Simulation summary

Crystal	Space group	System	Theory	Computed widest gap in the density of states around E_F [eV]	Computed gap between the highest occupied and lowest unoccupied levels [eV]	experiment
ordered Mg0.4Cd0.2Zn0.4S	I-4m2, no. 119	-	HSE06	3.358	3.358	-
CdHg3Te4	P-4m2	Zn substituting for Hg (site 2 of 2), 1 in 12	HSE06	0.394	0.394	-
Sr2H3NO6	P-62m, no. 189	Ba on the Sr site (Ba(Sr)), on 1 of 4 sublattice sites	HLE17	3.013	3.013	-
AcZn2PN4	I-42m, no. 121	neutral interstitial He (He(i)), periodic cell with 32 atoms	HSE06	2.794	2.794	-
Y2Sc4AlN7	R-3m, no. 166	-	GW (G0W0@HSE06)	0.952	0.952	-
MgMoN2	P63/mmc, no. 194	-	HSE06	1.254	1.254	-
CdNiC2O6	R-3	-	r2SCAN+rVV10	3.001	3.001	-
hexagonal perovskite Ba5Ta4O15	-	-	PBE0	5.240	5.240	band gap 4.06 eV (undoped)